When InRh3Ca2 (R-3m) is calculated with r²SCAN, the volume per atom is 19.1 A^3/atom.

We ran PBEsol on rhombohedral TiBaO3 and found that its largest e_33 over all crystal orientations is 7.49 C m⁻², its maximum longitudinal piezoelectric strain coefficient is 151.5 pC/N, its piezoelectric voltage coefficient g_33 along the direction of its maximum is 90.1 mV m/N, its maximum shear piezoelectric coefficient is 302.6 pC/N, its hydrostatic charge constant (d_h) is 27.1 pC/N and its maximum thickness-mode coupling k_t² for longitudinal bulk acoustic waves is 43.3 %.